First-principles data

Formula  Space group  Case  Theory  Average outward displacement of the defect's nearest neighbors [Å]  Maximum change in position of a host atom [Å]
Cs4TeHI  I4mm  neutral Cs vacancy (next to 2 H), 35-atom cell  r2SCAN meta-GGA  0.081  0.300
Na2MnSiSe4  P-4  neutral antisite manganese on the sodium sublattice (site 1 of 3), 32-atom cell  r2SCAN meta-GGA  -0.225  0.240
KCr4O8  I4/m  neutral Cr vacancy, 26-atom cell  r2SCAN meta-GGA  0.181  0.306
Rb2KRhCl6  P-3m1  neutral Cl vacancy, 30-atom cell  r2SCAN meta-GGA  -0.034  0.271
In3Ga3Al2P8  P-4  neutral antisite gallium on the indium sublattice (site 2 of 2), 32-atom cell  r2SCAN meta-GGA  -0.133  0.134
Sr2Rh3Zn  R-3m  neutral antisite rhodium on the zinc sublattice, 24-atom cell  r2SCAN meta-GGA  0.004  0.038
LiCa2TcH6  Fm-3m  neutral antisite technetium on the lithium sublattice, 40-atom cell  HSE06 hybrid DFT  -0.046  0.046
La3InSn3  P-1  neutral In vacancy, 28-atom cell  r2SCAN meta-GGA  -0.104  0.356
Chevrel-phase YMo6S8  R-3  neutral S vacancy (next to 3 Mo and 1 Y), 30-atom cell  r2SCAN meta-GGA  0.018  0.074
In4GaN5  R3m  neutral nitrogen monovacancy (site 3 of 5), 30-atom cell  r2SCAN meta-GGA  -0.074  0.098
Fe6CoSi  P4/mmm  neutral silicon monovacancy, 32-atom cell  r2SCAN meta-GGA  -0.106  0.106
AuAsTe  Pnma  neutral tellurium monovacancy, 24-atom cell  r2SCAN meta-GGA  0.351  0.667
Ba2Mg3Ag  R-3m  neutral Ag vacancy, 24-atom cell  r2SCAN meta-GGA  0.183  0.191
MoNi3  Pm-3n  neutral Mo-on-Ni antisite, 32-atom cell  r2SCAN meta-GGA  0.034  0.067
Hf7TaC6N2  Cm  neutral Hf vacancy (site 1 of 7), 48-atom cell  r2SCAN meta-GGA  0.137  0.162
Ta3Ru4Cu  Pmmm  neutral copper monovacancy, 32-atom cell  r2SCAN meta-GGA  -0.011  0.020
Zr2Ti3NbN6  Pmm2  neutral nitrogen monovacancy (site 2 of 6), 48-atom cell  r2SCAN meta-GGA  0.073  0.115
Cs2RbGaF6  Fm-3m  neutral antisite cesium on the rubidium sublattice, 40-atom cell  r2SCAN meta-GGA  0.034  0.034
In2Ga6P7As  Cm  neutral antisite gallium on the phosphorus sublattice (site 2 of 5), 32-atom cell  r2SCAN meta-GGA  0.073  0.094
SrMnSn  P4/nmm  neutral strontium monovacancy, 24-atom cell  r2SCAN meta-GGA  -0.049  0.151
Sb8Te3  C2/m  neutral antimony monovacancy (site 2 of 4), 33-atom cell  r2SCAN+D3(BJ)  -0.015  0.148
Pd11In5  P2/m  neutral palladium monovacancy (site 6 of 7), 32-atom cell  r2SCAN meta-GGA  -0.043  0.259
SrIr2B2  Fddd  neutral boron monovacancy, 30-atom cell  r2SCAN meta-GGA  0.052  0.090
Mg3Y3PdGa2  P31m  neutral Pd-on-Mg antisite, 27-atom cell  r2SCAN meta-GGA  -0.047  0.106